CrB-type calcium monosilicide [#63], ε_[100] = -1%, uniaxial
functional: PBEsol+D3
density of states within about 0.2 eV of the Fermi energy: 0.479 states/eV per atom
average band velocity magnitude at E$_F$: 3.762 10⁵ m/s
total energy per atom referenced to zero strain: 0.722 meV atom⁻¹
σ (uniaxial, tension positive): -0.904 GPa

AgAl$_3$Ti$_4$ [#139]
functional: r2SCAN-L
density of states within about 0.2 eV of the Fermi energy: 0.897 states/eV per atom

Ga$_3$Sc [#225]
functional: r2SCAN+SOC
density of states within about 0.2 eV of the Fermi energy: 0.649 states/eV per atom
average band velocity magnitude at E$_F$: 7.182 10⁵ m/s

anti-CdI2-type dititanium oxide, ε_[1$\bar{1}$00] = -2%, uniaxial
functional: OFR2
density of states within about 0.2 eV of the Fermi energy: 0.346 states/eV per atom
average band velocity magnitude at E$_F$: 4.013 10⁵ m/s
total energy per atom referenced to zero strain: 4.594 meV atom⁻¹
σ (uniaxial, tension positive): -5.932 GPa

BaCaMg [I4mm], +1% biaxial strain in the (110) plane
functional: hybrid DFT (HSE06)
density of states within about 0.2 eV of the Fermi energy: 0.994 states/eV per atom
average band velocity magnitude at E$_F$: 3.193 10⁵ m/s
total energy per atom referenced to zero strain: 0.923 meV atom⁻¹
half-trace of the in-plane stress tensor (compression negative): 0.341 GPa

Zr6Ge2Al [P-62m]
functional: r2SCAN-L
density of states within about 0.2 eV of the Fermi energy: 1.054 states/eV per atom

AuMnNbTi [#99]
functional: DFT (PBEsol)
density of states within about 0.2 eV of the Fermi energy: 0.806 states/eV per atom
average band velocity magnitude at E$_F$: 2.988 10⁵ m/s
spin polarisation near the Fermi level: -25.61 %
Voigt–Reuss–Hill shear modulus: 63.19 GPa
isotropic Young's modulus in the Voigt–Reuss–Hill (VRH) scheme: 167.1 GPa
elastic tensor component C$_{11}$: 211.4 GPa

copper indium telluride (CuInTe$_2$) [#160]
functional: hybrid DFT (HSE06)
density of states within about 0.2 eV of the Fermi energy: 0.025 states/eV per atom

InPtRh$_2$ [#123]
functional: DFT (PBEsol)
density of states within about 0.2 eV of the Fermi energy: 0.819 states/eV per atom
average band velocity magnitude at E$_F$: 4.058 10⁵ m/s
Voigt–Reuss–Hill shear modulus: 83.55 GPa
isotropic Young's modulus in the Voigt–Reuss–Hill (VRH) scheme: 223.0 GPa
elastic tensor component C$_{11}$: 303.3 GPa
elastic tensor component C$_{12}$: 169.2 GPa

TaW [#35]
functional: WC
density of states within about 0.2 eV of the Fermi energy: 0.738 states/eV per atom

1T-TaS2 [P-3m1], +2.4% uniaxial strain along [11-20]
functional: HSE06+D3(BJ)
density of states within about 0.2 eV of the Fermi energy: 0.431 states/eV per atom
average band velocity magnitude at E$_F$: 6.137 10⁵ m/s
total energy per atom referenced to zero strain: 6.067 meV atom⁻¹
σ (uniaxial, tension positive): 4.439 GPa

L12 MnNi$_3$ [#221], ε_[110] = +1%, uniaxial
functional: DFT (PBEsol)
density of states within about 0.2 eV of the Fermi energy: 1.133 states/eV per atom
average band velocity magnitude at E$_F$: 2.388 10⁵ m/s
spin polarisation near the Fermi level: 13.73 %
highest spin magnetic moment among all atomic sites: 3.063 μ_B
total energy per atom referenced to zero strain: 0.901 meV atom⁻¹
σ (uniaxial, tension positive): 2.674 GPa
experiment: unstrained MnNi3 (Cu3Au type, ordered, Pm-3m): ordered moment = 3.18 μB (for Mn, 298 K, neutron diffraction)